Computed values

K2Tl3GaBr6 (C2/m) was studied in r2SCAN+rVV10, where its occupied Ga 4s band center relative to the valence band maximum equals -3.08 eV, its n(Ga 4p) per atom summed over filled states equals 0.9, its n(Br 4p) per atom summed over filled states equals 5.5 and its occupied Br 4p band center relative to the valence band maximum equals -2.07 eV.
Rb$_{3}$Sb$_{2}$I$_{6}$Cl$_{3}$ (P$\bar{3}$m1) was studied in r2SCAN+rVV10, where its occupied I 5p band center relative to the valence band maximum equals -1.80 eV, its n(Cl 3p) per atom summed over filled states equals 5.6 and its occupied Cl 3p band center relative to the valence band maximum equals -2.80 eV.